Calculated properties

Task: estimate the HSE06 hybrid DFT result for NaAgGaBO4 (I-4).
Answer: energy relative to the composition-weighted average of Ag2GaBO4 and Na2GaBO4 in their I-4 forms -3.722 meV atom⁻¹